compound  space group  system  theory  work function [eV]
ScRh3Ga2  #65  (151) surface  DFT-r2SCAN  4.38